V2WMn2 [R-3m, No. 166] by r²SCAN (remark: doubtful: a missing or small moment may come from starting with too little spin, or none) => ρ_calc 10.45 g cm⁻³, average nearest-neighbour interatomic distance 2.521 Å, a-axis length 4.150 Å, unit-cell parameter c 12.64 Å, mean bond length between the Mn site and its 8 nearest neighbours 2.539 Å
Zn2Pb2SSe2Te [Amm2, No. 38] by B1WC => theoretical band-gap energy 1.21 eV
In2Hf2O7 [C2/m, No. 12], same cell size and shape as Ga2Hf2O7 by r²SCAN => theoretical band-gap energy 2.04 eV
HgZnSe2 [Cm, No. 8], under uniaxial strain of -1.5% in the [11-20] direction by GGA-PBEsol (remark: doubtful: it relaxed to a cell whose proportions differ from the given one's by over 8%) => theoretical band-gap energy 0.00 eV